formula & space group & method & bulk modulus [GPa] \\
\hline
SrB$_{2}$S$_{4}$ & #66 & r²SCAN & 48 \\
CsSrHf$_{6}$N$_{9}$ & #149 & r²SCAN & 145 \\
ZnIr$_{2}$S$_{4}$ & #12 & r²SCAN & 100 \\
Cd$_{30}$SiSe$_{32}$ & #215 & r2SCAN+rVV10 & 48 \\